r2SCAN meta-GGA run on Cu2Si2Sr (I4/mmm), (103) face finished: surface energy = 1.0 J/m2
r2SCAN+rVV10 run on Ag7Hg3LiSe8Sn4TcTe8 (P1), (001) face finished: surface energy = 0.4 J/m2
r2SCAN meta-GGA run on As4C6Zr9 (C2/m), (11-2) face finished: surface energy = 1.6 J/m2
r2SCAN+rVV10 run on KGaSe2 (I-4m2), (110) surface finished: surface energy = 0.4 J/m2